| Crystal | Symmetry | Functional | Reflectance at 58.4 nm by TDDFT [%] | Reflectance at 30.4 nm by TDDFT [%] | Depth of absorption at 58.4 nm by TDDFT [nm] | Depth of absorption at 30.4 nm by TDDFT [nm] |
|---|---|---|---|---|---|---|
| monoclinic Cu2MgSiTe3S | Cm | DFT-r2SCAN | 3.4 | 0.07 | 32.0 | 64.2 |
| IrAl$_{5}$ | I4/mcm | DFT (LDA) | 4.1 | 0.25 | 38.5 | 55.6 |